Calculated properties

Q: What does PBEsol on HSE06 geometries give for a substitutional cobalt impurity at the gallium site in zinc-blende gallium arsenide in F-43m, No. 216 (charge -1, spin 3/2, about Td symmetry, nucleus: Co with 4 As at 2.42 Å, part of the defect and with the most spin) (remark: transition-metal guests' couplings missed their lab check; the orbital term is left out, and may be large)?
A: The ⁵⁹Co Fermi contact coupling constant is -52.7 MHz and the b(⁵⁹Co) (defined by A_∥ = a + 2b) is 0.00 MHz.

Task: estimate the LAK with a full core hole on r2SCAN geometries result for an O atom (of a hydroxyl; neighbours Zn at 1.92 Å (which has 4 O), Zn at 2.03 Å (5 O), Zn at 2.15 Å (4 O); H at 0.973 Å; 0.97 Å from the defect) at interstitial H (charge +1; as a hydroxyl; nearest metals Zn at 2.4 Å, Zn at 2.5 Å, Zn at 2.7 Å, Zn at 2.8 Å and Ga at 3.1 Å) in a-InGaZnO (In:Ga:Zn = 3:1:2) (remark: such values missed their lab check; a learned potential made the glass).
Answer: ΔE_onset (O K-edge XAS, relative to the same atom without the defect) 3.10 eV and shift of the intensity-weighted mean energy of the O K-edge absorption vs. the same atom with the defect absent 1.09 eV

Q: What does r²SCAN give for the recoil ejection of F from the surface of fluorinated α-Al2O3(0001), with 15.3 bridging F per nm² (kick 25° from the outward normal at a random open azimuth to the F atom, which has 2 F-Al bonds to the surface and is outermost, 1.37 nm² cell at 0 K) (remark: not checked against measurements)?
A: The single-point removal energy of neutral F with no geometry optimization is 7.85 eV.

Task: estimate the DD-r2SCAN + one-dimensional multiphonon theory with HSE06 coupling result for a substitutional rhenium impurity at the gallium site in 3C-gallium phosphide (net spin 1 μB at charge +1 and 0 μB at charge 0) (remark: from an extrapolated curve; other routes probably dominate; such values missed their lab check badly, and real capture can be far faster).
Answer: hole capture cross-section σ_p at 300 K via direct multiphonon emission, defect charge q = 0 before capture 9.8e-21 cm²